Simulation summary

Compound  System  Theory  Remark  Shortest intracluster Co–Co distance [Å]  Nearest-neighbour distance to surface H [Å]  Q_Bader of the cluster [e]  Σm_Hirshfeld over the cluster atoms (spin only) [μB]  Cluster–support adhesion energy, E_adh (gas-phase cluster fixed in the adsorbed geometry as reference, positive for binding) [eV]
3-atom Co cluster on Ge(100)-(2×1):H with one H on each dimer atom  energetically lowest form found, including reactive binding to the surface  r²SCAN+rVV10  an atom lies within the surface; it reacts with the surface, and a lower structure may well be missing  2.29  1.59  1.05  4.8  6.92